Computed values

crystal  case  method  remark  result
amorphous In-Zn oxide (In:Zn = 1:1)  In atom (bonded to 6 O; 3.61 Å from the defect) at interstitial H (charge -1; as H on metal; nearest metals Zn at 1.6 Å, Zn at 1.7 Å, In at 3.3 Å, Zn at 3.5 Å and In at 3.6 Å)  LAK on r2SCAN geometries  such values missed their lab check, which had only other elements; a learned potential made the glass; usually not the lowest form at this charge  ¹¹⁵In quadrupolar coupling constant C_Q -177 MHz
interstitial hydrogen close to the interface of a HfO2/SiO2 bilayer on (001)-oriented Si0.75Ge0.25 biaxially strained to the Si lattice constant  0.6 Å into the Si0.75Ge0.25 from interface 1, the upper (001) face of Si0.75Ge0.25 against SiO2, bonded to 2 Si at charge +1, bonded to 1 Si at charge -1  TASK  one site in one model; a metastable level in HSE06; its rebonding leaves an atom further out short of a bond; the same calculation in HSE06 missed its lab check  ε(0/-1) − E_VBM, Si0.75Ge0.25 0.11 eV
adsorbate-free Ge(001)-(2×1)  reaction B(CH3)3(g) → B(CH3)2* + CH3* (dissociative adsorption; the two halves go to the two atoms of one dimer) at whichever two nearby dimer atoms give the lowest path (bare Ge and bare Ge), 2.56 nm² cell  r2SCAN+rVV10  not checked against measurements  adsorption energy before reaction (negative if bound) -0.49 eV; reaction energy relative to the separated reactants -1.24 eV
substitutional chlorine impurity (Cl_O) in an amorphous oxide of In and Ga in the atomic ratio 3:1  at an O site originally bonded to Ga at 1.89 Å, Ga at 1.98 Å, In at 2.15 Å, In at 2.45 Å  HISS  a learned potential made the glass; not checked against measurements; one site in one model; includes a lasting rearrangement of the glass  Fermi level, counted upwards from the conduction band minimum, at which the ion takes two electrons and parts into a neutral O vacancy and a distant ion (charge +1) 0.85 eV